Au dissolved in VN (space group P-6m2) (element-rich limits at μ_i = μ_i(pure element) or where a vacancy formation energy reaches zero, other compounds neglected) was studied in r2SCAN (remark: this method missed its lab check; this route is in doubt), where its equilibrium E_a for V-vacancy-assisted diffusion from the ground-state site, V-rich equals 6.81 eV, its equilibrium E_a for N-vacancy-assisted diffusion from the ground-state site, V-rich equals 5.03 eV, its equilibrium E_a for V-vacancy-assisted diffusion from the ground-state site, N-rich equals 4.10 eV and its N-rich equilibrium activation enthalpy of diffusion via V_N, with its most stable site as the zero of energy equals 13.16 eV. Os dissolved in V2N (space group P-31m) (element-rich limits at μ_i = μ_i(pure element) or where a vacancy formation energy reaches zero, other compounds neglected) was studied in RPBE on r²SCAN geometries (remark: the same calculation in r2SCAN missed its lab check), where its equilibrium E_a for V-vacancy-assisted diffusion from the ground-state site, V-rich equals 4.81 eV and its equilibrium E_a for V-vacancy-assisted diffusion from the ground-state site, N-rich equals 3.53 eV.